Compound  Symmetry  Case  Method  Remark  Result
Cr$_{3}$GaN  R-3m, no. 166  substitutional Si on the Ga site, 1 in 7  mBEEF  doubtful: it includes the strain energy of another functional's geometry  ΔE$_{sub}$ 0.0 eV
MgPb$_{2}$I$_{6}$  C2/m, no. 12  -  rVV10  -  ΔE$_{f}$ -1.1 eV atom⁻¹
ZnWO4  P2/c  Re substituting for W, 1 in 4  r2SCAN  doubtful: differences from other cells or methods may come from unequal k-meshes, smearings or other settings  largest local magnetic moment (spin contribution) 0.446 μ_B
Nb$_{2}$MoSe$_{4}$Te$_{2}$  P3m1, no. 156  substitutional Ta on the Nb site (site 2 of 2), 25% Ta  optB88-vdW  doubtful: a missing or small moment may come from starting with too little spin, or none  spin polarization near the Fermi level -0.10 %; total spin magnetic moment of the cell 0.196 μ_B; largest local magnetic moment (spin contribution) 0.111 μ_B
TiSi$_{3}$C$_{4}$  Cm, no. 8  (010) surface, 7.8 Å film  optB88-vdW  doubtful: it includes the strain energy of another functional's geometry  surface energy γ 2.4 J/m²
LaYAsSb  R3m  (11-20) surface, 8.6 Å film  HSE06  -  calculated minimum vertical band gap 0.761 eV
Ba$_{2}$UCu$_{2}$S$_{5}$  C2/m, no. 12  neutral Cu on the S site (site 1 of 3), 30-atom cell  HSE06  -  calculated gap between the highest occupied and lowest unoccupied levels 0.259 eV; total spin magnetic moment of the cell 7 μ_B; largest local magnetic moment (spin contribution) 2.110 μ_B
CrRh$_{4}$  I4/m, no. 87  -  r2SCAN  doubtful: it includes the strain energy of another functional's geometry  ΔE$_{f}$ -0.1 eV atom⁻¹
Bi$_{6}$O$_{3}$GeS$_{5}$  Cm, no. 8  close pair  HSE06  doubtful: it includes the strain energy of another functional's geometry  energy of the pair relative to the two isolated defects -1.383 eV
CaMg$_{2}$LaAg$_{4}$  R-3m, no. 166  neutral Mg on the La site, 32-atom cell, from the pure elements  r2SCAN  -  formation enthalpy 0.7 eV
CoPt$_{4}$Ni$_{3}$Si$_{4}$  Pm, no. 6  neutral Si vacancy defect (next to 2 Co, 4 Ni and 3 Pt), 24-atom cell, from the pure elements  HSE06  doubtful: it includes the strain energy of another functional's geometry  formation enthalpy 3.4 eV
Ti4Cr2C3N3  P3m1  neutral Ti-on-Cr antisite (next to 3 C and 3 N), 48-atom cell  r2SCAN  -  mean radial shift ⟨Δr⟩ of the defect's first neighbours (negative if inward) 0.010 Å; maximum host-atom displacement 0.058 Å
CoCuInBi  Pmc2$_{1}$, no. 26  (010) surface, 11.0 Å film  HISS  doubtful: it includes the strain energy of another functional's geometry  surface energy γ 0.4 J/m²
In3PAs2  Cm  neutral In vacancy (site 5 of 6), 36-atom cell  LDA  doubtful: the moment doesn't fit the electron count, so bands are partly filled on this k-mesh  total spin magnetic moment of the cell 1.174 μ_B; largest local magnetic moment (spin contribution) 0.335 μ_B
CaLaAgTe3  P21/m  (001) surface, 9.5 Å film  HSE06  -  calculated minimum vertical band gap 1.523 eV
LaFeO$_{3}$ (lanthanum orthoferrite)  Imma, no. 74  substitutional S on the O site (5-fold site), 4.17% S  r2SCAN+rVV10  doubtful: the run may have ended in a false, metastable or unconverged electronic or spin state  mean density of states in a window of roughly ±0.4 eV centred on E$_{F}$ 0.284 states/eV per atom; spin polarization near the Fermi level -42.70 %; total spin magnetic moment of the cell 36.54 μ_B; largest local magnetic moment (spin contribution) 3.909 μ_B
PbCd$_{3}$Se$_{2}$Te$_{2}$  Pm, no. 6  neutral Se interstitial, 32-atom cell  HSE06  -  maximum host-atom displacement 0.999 Å
Ga4Al3As7  R3  neutral As vacancy (next to 1 Al and 3 Ga), 42-atom cell  HSE06  -  calculated widest DOS gap near the Fermi level E$_{F}$ 0.949 eV; calculated gap between the highest occupied and lowest unoccupied levels 0.000 eV
FeAs$_{2}$O  Pmc2$_{1}$, no. 26  neutral Cu in an interstitial position, 32-atom cell  r2SCAN+rVV10  -  total spin magnetic moment of the cell 0.926 μ_B; largest local magnetic moment (spin contribution) 3.187 μ_B
In$_{2}$B$_{2}$As$_{3}$Sb  Cm, no. 8  (010) surface, 3.7 Å film  r2SCAN  -  mean distance to the closest neighbouring atom 2.177 Å; film thickness t from the outermost nuclear positions 3.096 Å; shortest interatomic contact 1.975 Å
Y$_{4}$Pd$_{3}$Cu  Pmm2, no. 25  substitutional La on the Y site (next to 7 Pd), 1 in 16  r2SCAN+SOC  -  mean density of states in a window of roughly ±0.4 eV centred on E$_{F}$ 0.650 states/eV per atom
La2Y2Sn2O  I4/mmm  -  MS0  -  mean density of states in a window of roughly ±0.4 eV centred on E$_{F}$ 0.759 states/eV per atom
Au3Al2  Pnma  In substituting for Au (next to 6 Al and 4 Au), 1 in 24  PBEsol  -  ΔE$_{sub}$ 1.4 eV
PtTe2  P-3m1  B substituting for Pt, 1 in 18  HSE06  -  ΔE$_{sub}$ 3.4 eV